{"formula": "Ga1 Ge1 Mn1", "sg": "P4/nmm", "case": "Ti on the Mn site (Ti_{Mn}), Ti doping level: 12.5%", "xc": "DFT (PBE)", "DOS within ~0.4 eV of EF [states/eV per atom]": 0.462, "spin polarisation near the Fermi level [%]": 6.80, "total spin moment per cell [μ_B]": 15.04, "largest local spin magnetic moment μ_spin [μ_B]": 2.276}
{"formula": "Au3Cu3Sn5Bi", "sg": "P3m1", "xc": "DFT (r2SCAN)", "DOS within ~0.4 eV of EF [states/eV per atom]": 0.346}
{"formula": "Pt1 Se2 Te2 Ti1", "sg": "P3̄m1", "xc": "rev-vdW-DF2", "DOS within ~0.4 eV of EF [states/eV per atom]": 0.586, "spin polarisation near the Fermi level [%]": 20.87, "largest local spin magnetic moment μ_spin [μ_B]": 0.273}
{"formula": "Ti4InAlC2", "sg": "P-6m2", "xc": "DFT (PBEsol)", "DOS within ~0.4 eV of EF [states/eV per atom]": 0.375}
{"formula": "Al1 Ir1", "sg": "P3m1", "case": "Si on the Al site (Si_{Al}) (site 2 of 4), (0001)-oriented, in-plane biaxial strain of -3%, 1 of 16 sites doped", "xc": "DFT (PBE)", "DOS within ~0.4 eV of EF [states/eV per atom]": 0.548}
{"formula": "Co1 Si1 Ti1", "sg": "Pnma", "xc": "DFT (PBEsol)", "DOS within ~0.4 eV of EF [states/eV per atom]": 0.767}
{"formula": "C1 Ge5 Si5 Sn1", "sg": "Pm", "case": "Al on the Si site (Al_{Si}) (site 1 of 5), 1-in-10 replacement", "xc": "DFT (PBE)", "DOS within ~0.4 eV of EF [states/eV per atom]": 0.111}
{"formula": "WMoN2", "sg": "P3m1", "xc": "DFT (PBEsol)", "DOS within ~0.4 eV of EF [states/eV per atom]": 0.402}
{"formula": "Al1 Au1 La1 Mg1", "sg": "F4̄3m", "xc": "LAK", "DOS within ~0.4 eV of EF [states/eV per atom]": 0.375}
{"formula": "B6 Pt1 Rh5", "sg": "R32", "xc": "DFT (PBEsol)", "DOS within ~0.4 eV of EF [states/eV per atom]": 0.231}
{"formula": "Ag11 Cu1 Sn4", "sg": "Fmm2", "case": "neutral missing Ag atom (v_{Ag}) (site 4 of 5), supercell of 32 atoms", "xc": "DFT (r2SCAN)", "DOS within ~0.4 eV of EF [states/eV per atom]": 0.278}
{"formula": "Nb1 O4 W1", "sg": "F222", "xc": "DFT-LDA", "DOS within ~0.4 eV of EF [states/eV per atom]": 0.238, "energy relative to the composition-weighted average of NbO₂ and WO₂ in their I41/amd forms [meV atom⁻¹]": -19.95}
{"formula": "TaW6", "sg": "I4/mmm", "xc": "DFT (PBE)", "DOS within ~0.4 eV of EF [states/eV per atom]": 0.406}
{"formula": "Zr4Al2CN", "sg": "P-3m1", "case": "Ta substituting for Zr (next to 3 N), 1 in 16", "xc": "DFT (PBEsol)", "DOS within ~0.4 eV of EF [states/eV per atom]": 0.388}
{"formula": "B20 ReSi", "case": "Cd on the Re site (Cd_{Re}), 1-in-16 replacement", "xc": "DFT (PBE)", "DOS within ~0.4 eV of EF [states/eV per atom]": 0.581}
{"formula": "Hf2Al3", "sg": "Fdd2", "xc": "DFT (r2SCAN)", "DOS within ~0.4 eV of EF [states/eV per atom]": 0.467}